Calculated properties

- monoclinic ZrO2 (P21/c), Ge on Zr's site next to Si on Zr's site, charge 0, atom: O with 1 Si at 1.67 Å and 2 Zr at 2.34 to 2.38 Å, 1.7 Å from the defect: DFT (r2SCAN) ground-state q_Bader(O) -1.51 e, Bader charge difference Δq of O (defective minus pristine crystal) -0.15 e
- clean (-111) face of HfO2 in the monoclinic phase, O atom (bonded to C, and to Hf of the surface; O-C 1.17 Å, O-surface Hf 2.45 Å; one of 2 alike) of intact adsorbed dicobalt hexacarbonyl tert-butylacetylene, coverage 0.76 per nm²: r2SCAN on r2SCAN+rVV10 geometries (remark: at best metastable, as a reacted form is lower; less sure, as electrons probably drifted into a level that the hole pulls down) net Bader charge of the core-ionized oxygen atom, core-hole charge included -0.75 e, adsorbate's uptake of Bader electrons in response to core ionisation (overstates the charge transfer) 0.13
- α-cristobalite SiO2(101) with 4.9 single silanols per nm², surface O atom (bonded to Si, and to Ni of the adsorbate; 0.2 Å below the adsorbate-free surface's top heavy atom) beside the adsorbed product of the step O-Ni(acac)* + N2H4 → O-Ni(NHNH2)* + Hacac (earlier: Ni(acac)2 binds at O-H and loses acac as Hacac), coverage 0.61 per nm²: r2SCAN on r2SCAN+rVV10 geometries (remark: the product may have lower forms) ground-state partial charge on O from Bader analysis -1.45 e, net Bader charge of the core-ionized oxygen atom, core-hole charge included -0.83 e
- hydroxylated hexagonal La2O3(0001) (10.0 OH/nm²), surface O atom (bonded to 2 La, and to C of the adsorbate; accepting an H bond from O; level with the adsorbate-free surface's top heavy atom) beside intact adsorbed hexafluoroacetylacetone (enol), coverage 0.83 per nm²: r2SCAN on r2SCAN+rVV10 geometries (remark: one of several forms of this termination; the surface is metastable, as it has a lower form; a bond of the surface opens) ground-state partial charge on O from Bader analysis -1.28 e
- (0001)-oriented wurtzite-phase ZnO, surface-hydroxylated to 5.6 bridging OH groups/nm², surface O atom (bonded to 2 H and Zn; donating an H bond to O; 0.6 Å above the adsorbate-free surface's top heavy atom) beside reacted trisilylamine (split into H8NSi3 (on O and Zn) and H (on Zn)), coverage 0.92 per nm²: r2SCAN on r2SCAN+rVV10 geometries (remark: the slab has an unscreened polarization field; other products may be lower) ground-state partial charge on O from Bader analysis -1.31 e, net Bader charge of the core-ionized oxygen atom, core-hole charge included -0.83 e
- beta-Ga2O3, N–Li complex (NO–LiGa), charge +3, on the O site with 3 Ga at 1.84 to 1.94 Å and the Ga site with 4 O at 1.84 to 1.87 Å: DFT (r2SCAN) 2-atom average of the O net atomic charge (Bader) at 3.5 Å from the defect center -1.29 e, net atomic charge from Bader analysis for one O atom 3.7 Å from the center of the defect -1.29 e, net atomic charge from Bader analysis for one Ga atom 3.7 Å from the center of the defect 1.95 e, net atomic charge from Bader analysis for one O atom 4.1 Å from the center of the defect -1.29 e
- non-crystalline HfO2 confined between the (001) faces of two Ti3AlC electrodes, O atom (bonded to 1 Ti at 2.00 Å and 2 Hf at 2.00 to 2.04 Å; 4.1 Å from the defect's centre; 2.0 Å into the amorphous HfO2 from the electrode's outer plane) at a C vacancy (2.0 Å into the electrode from the electrode's outer plane) in a stack: DFT (r2SCAN) (remark: one small model of the interface; the stack's own moments are left out) Bader partial charge q of oxygen (ground state) -1.36 e, electron gain on the core-hole atom in bands within about 1 eV of the Fermi level -0.03
- rhombohedral LaAlO3 (R-3c), Ca on La's site next to Hf on Al's site, charge 0: DFT (r2SCAN) Bader charge on a single O atom at 3.3 Å from the defect centre, the lower of 2 distinct values there -1.56 e, Bader charge on a single O atom at 3.3 Å from the defect centre, the higher of 2 distinct values there -1.46 e, net atomic charge from Bader analysis for one O atom 3.4 Å from the center of the defect -1.46 e, net atomic charge from Bader analysis for one O atom 3.9 Å from the center of the defect -1.58 e, net atomic charge from Bader analysis for one O atom 4.0 Å from the center of the defect -1.57 e, net atomic charge from Bader analysis for one O atom 4.2 Å from the center of the defect -1.56 e